Crystal	Case	Theory	Remark	Result
pyridine adsorbed on α-quartz SiO2(10-10) with 7.6 vicinal silanols per nm²	coverage 0.76 per nm², intact	ωB97M-V//r2SCAN+rVV10	the same calculation in r2SCAN+rVV10 missed its lab check	binding energy to the surface (negative if bound) -0.77 eV
Hf(NMe2)4 adsorbed on fluorinated wurtzite ZnO(0001), with 5.6 bridging F per nm²	coverage 0.92 per nm², intact	rev-vdW-DF2//r2SCAN+rVV10	not checked against measurements; the gap nearly closes, so it's sensitive to the cell and method; the slab has an unscreened polarization field; a bond of the surface opens	binding energy to the surface (negative if bound) -3.28 eV
SiCl3N(C(CH3)(NCH3))(CH3)* on NiSi(010), Ni/Si termination, axis setting b < a < c	-	rev-vdW-DF2	this method missed its lab check; a lower, chelated state may have been missed	ΔE_ads (negative for stable adsorption) -1.66 eV; formation energy, gas references CH4, NH3, SiH4, HCl and H2 -0.20 eV
octafluorocyclobutane adsorbed on bare monoclinic HfO2(001)	coverage 0.95 per nm², intact	r2SCAN+rVV10	not checked against measurements; the surface is metastable, as it has a lower form; a bond of the surface opens	binding energy to the surface (negative if bound) -0.88 eV
NbF5 adsorbed on the Si-terminated NbSi2(10-12) surface precovered with 13.7 Si atoms/nm²	cell cross-section 1.53 nm^2	optB88-vdW//rev-vdW-DF2	the same calculation in rev-vdW-DF2 missed its lab check on clean surfaces; a ligand has nearly left the adsorbed molecule; the layer has a lower arrangement that the search missed	ΔE_ads (negative for stable adsorption) -0.96 eV; change in adsorption energy relative to the clean surface (positive = weaker binding) -0.18 eV
N2 adsorbed on Ru(0001) already carrying 2.9 CH2CHCH2 adsorbates per square nanometre	cell cross-section 1.02 nm^2	r2SCAN+rVV10//rev-vdW-DF2	the same calculation in rev-vdW-DF2 missed its lab check on clean surfaces	ΔE_ads (negative for stable adsorption) -0.88 eV; change in adsorption energy relative to the clean surface (positive = weaker binding) -0.04 eV
SiMe3Cl adsorbed on AlN(10-10), with one NH2 on each top Al and one H on each top N	coverage 1.08 per nm², intact	rev-vdW-DF2//r2SCAN+rVV10	not checked against measurements	binding energy to the surface (negative if bound) -0.37 eV
Ni(iPr-amd)2 adsorbed on Al/Ni-terminated NiAl(110) precovered with 8.5 H per nm²	1.64 nm² cell, iPr-amd: N,N'-diisopropylacetamidinate	r2SCAN+rVV10//rev-vdW-DF2	the same calculation in rev-vdW-DF2 missed its lab check on clean surfaces	ΔE_ads (negative for stable adsorption) -1.57 eV; change in adsorption energy relative to the clean surface (positive = weaker binding) 0.66 eV
NO adsorbed on Rh(111) precovered with 1.9 acac per nm²	1.57 nm² cell, acac: acetylacetonate	RPBE//rev-vdW-DF2	the same calculation in rev-vdW-DF2 missed its lab check on clean surfaces	ΔE_ads (negative for stable adsorption) -1.94 eV
Mo(CO)6 on Si(111) terminated by one Cl atom per surface Si atom	0.87 intact molecules per nm²	HSE06-D3//r2SCAN+rVV10	not checked against measurements	binding energy to the surface (negative if bound) -0.38 eV
SiHF3/Pt(111)	-	RPBE//rev-vdW-DF2	the same calculation in rev-vdW-DF2 missed its lab check; some starts fell apart, so it may be short-lived	ΔE_ads (negative for stable adsorption) 0.14 eV; energy of formation from HF(g), SiH4(g) and H2(g) -3.38 eV
N2H4 adsorbed on Mo(110) already carrying 3.6 PF3 adsorbates per square nanometre	cell cross-section 1.12 nm^2	r2SCAN+rVV10//rev-vdW-DF2	the same calculation in rev-vdW-DF2 missed its lab check on clean surfaces	ΔE_ads (negative for stable adsorption) -2.53 eV; change in adsorption energy relative to the clean surface (positive = weaker binding) -0.66 eV
Co(CH2CHCH2)(CO)3 on the Co-precovered (20.5 atoms nm⁻²), Co/Si-terminated CoSi(100) surface	cell cross-section 1.56 nm^2	optB88-vdW//rev-vdW-DF2	the same calculation in rev-vdW-DF2 missed its lab check on clean surfaces; an adsorbed state may be short-lived; it may split as it lands	ΔE_ads (negative for stable adsorption) -3.88 eV
Hdmap adsorbed on Al/Cu-terminated θ-CuAl2(101)	Hdmap: 1-dimethylamino-2-propanol	r2SCAN+rVV10//rev-vdW-DF2	the same calculation in rev-vdW-DF2 missed its lab check	ΔE_ads (negative for stable adsorption) -1.63 eV; formation energy ΔE_f with respect to gaseous CH4, H2O, NH3 and H2 3.45 eV
(2,4-dimethylpentadienyl)(ethylcyclopentadienyl)ruthenium adsorbed on bare RuAl(110)	1.00 intact molecules per nm²	vdW-DF2	the same calculation in r2SCAN+rVV10 missed its lab check; partly dissociated, with a bond stretched by over 18%	binding energy to the surface (negative if bound) -0.88 eV
Si2Cl6 adsorbed on Si-terminated C54-TiSi2(111) precovered with 3.7 N(CH3)2 per nm²	1.36 nm² cell	optB88-vdW//rev-vdW-DF2	the same calculation in rev-vdW-DF2 missed its lab check on clean surfaces	ΔE_ads (negative for stable adsorption) -0.69 eV; change in adsorption energy relative to the clean surface (positive = weaker binding) -0.04 eV
SiMe3(NMe2) adsorbed on bare α-Al2O3(1-102)	0.82 intact molecules per nm²	HSE06-D3//r2SCAN+rVV10	not checked against measurements	binding energy to the surface (negative if bound) -1.90 eV
InMe3 adsorbed on 4H-SiC(000-1), with one H on each top C atom	coverage 1.02 per nm², intact	r2SCAN+rVV10	not checked against measurements	binding energy to the surface (negative if bound) -0.51 eV
octafluorocyclobutane adsorbed on hydroxylated β-Ga2O3(010), with 5.8 terminal OH and 5.8 bridging OH per nm²	0.73 intact molecules per nm²	RPBE-D3//r2SCAN+rVV10	not checked against measurements	binding energy to the surface (negative if bound) -0.27 eV
AlI3 adsorbed on Al-terminated D023-ZrAl3(110)	-	optB88-vdW//rev-vdW-DF2	the same calculation in rev-vdW-DF2 missed its lab check; some starts fell apart, so it may be short-lived	ΔE_ads (negative for stable adsorption) -2.51 eV; formation energy, ΔE_form, using solid Al, HI gas and H2 gas as references -5.46 eV
SiH3CH3* on Si-terminated CoSi2(111) precovered by CH3* at 5.4 nm⁻²	cell cross-section 1.12 nm^2	RPBE//rev-vdW-DF2	the same calculation in rev-vdW-DF2 missed its lab check on clean surfaces; the surface itself rearranges	ΔE_ads (negative for stable adsorption) 0.22 eV; change in adsorption energy relative to the clean surface (positive = weaker binding) 0.08 eV
Cl(ads) as an atomic adsorbate on Al-terminated Ni2Al3(10-11)	-	r2SCAN+rVV10//rev-vdW-DF2	the same calculation in rev-vdW-DF2 missed its lab check	ΔE_ads (negative for stable adsorption) -4.45 eV; ΔE_form (ref. HCl(g) and H2(g)) -2.18 eV
iodine adatom on the Ir(111) surface precovered with 1.9 hfac per nm²	1.61 nm² cell, hfac: hexafluoroacetylacetonate	RPBE//rev-vdW-DF2	the same calculation in rev-vdW-DF2 missed its lab check on clean surfaces	ΔE_ads (negative for stable adsorption) -2.05 eV
ZrCl4 on bare beta-Si3N4(10-10)	0.76 intact molecules per nm²	HSE06-D3//r2SCAN+rVV10	not checked against measurements; the gap nearly closes, so it's sensitive to the cell and method; at best metastable, as a reacted form is lower in r2SCAN+rVV10	binding energy to the surface (negative if bound) -1.04 eV
CH3NCH2 adsorbed on the Al-terminated Al3Ta(110) surface precovered with 17.2 Al atoms/nm²	cell cross-section 1.4 nm^2	rev-vdW-DF2	this method missed its lab check on clean surfaces; the surface itself rearranges	ΔE_ads (negative for stable adsorption) -1.65 eV; change in adsorption energy relative to the clean surface (positive = weaker binding) -0.07 eV